crystal; case; functional; remark; solution energy (taking up hexagonal Nd2O3 and giving off monoclinic HfO2) [eV per Nd]
a free-standing (001) film of 6 cation layers cut from polar orthorhombic (Pca21) HfO2; polar axis c, 1×2 cell, with 2 × (OH⁻ added on the positive face and H⁺ added on the negative face), doped with 2 Nd for Hf and 1 O vacancy per 52 Å² cell, dopants in the middle layers; one-shot HSE06 on r2SCAN+rVV10 orbitals and geometries; "not checked against measurements; the doped film is only metastable"; -0.120